Simulation summary

We ran LC-ωPBE-D3(BJ)/SMD//B3LYP-D4 with no outer waters on the aqueous conversion of [Ba(HO2)(OH)(H2O)6] (distorted dodecahedral, singlet, ligand bound by 1 O, protonated at O) to [Ba(HO2)(OH)(H2O)3] (trigonal prismatic, singlet, ligand bound by 1 O and 1 OH, protonated at coordinated O) (balanced by liquid water; ligand, in any protonation state: peroxide) (remark: not checked against measurements) and found that its standard ΔG at 25 °C is -7.6 kJ/mol.

When the aqueous conversion of [Si(C2H4NO2)2(OH)4]²⁻ (octahedral, singlet, ligand bound by 2 amine N) to [SiO(C2H4NO2)2(OH)2]²⁻ (trigonal bipyramidal, singlet, ligand bound by 2 amine N) (balanced by liquid water; ligand, in any protonation state: glycinate) is calculated with PBE0-D3(BJ)/SMD//B3LYP-D4 with no outer waters (remark: not checked against measurements), the standard ΔG at 25 °C is -0.7 kJ/mol.